A C atom (in C2H5; bonded to 2 H and C, and to Ti of the surface) of the adsorbed product of the step AlEt3 → AlEt2* + Et* on bare TiN(100) surface (coverage 0.86 per nm²) was studied in RPBE ΔSCF on r²SCAN+rVV10 geometries (remark: its lab check passed, but had no case like this; the product may have lower forms), where its BE(C 1s) relative to the Fermi edge with single-line experimental calibration equals 283.31 eV.